MACE-MPA-0 (machine-learned potential) gives the (001) surface of GeSiN2O (P21) (9.7 Å film) a surface formation energy of 1.41 J/m^2. DFT (LDA) gives Pb substituting for Ga (site 2 of 2) in InGaAlAs3 (Cm) (1 in 6) a ΔE_sub of 1.63 eV. DFT-PBE gives the Va_H^{0} defect in cubic lutetium dihydride (in the lutetium-rich limit, using a cell of 24 atoms) an E_f of 0.29 eV. rev-vdW-DF2 gives the Mo_Se^{0} defect (site 1 of 4) in ordered W0.25Mo0.75Se2 (#187) (36 atoms/cell) an average outward relaxation of the first-neighbor shell around the defect of -0.151 angstrom and a maximum host-atom displacement Δr_max of 0.151 angstrom.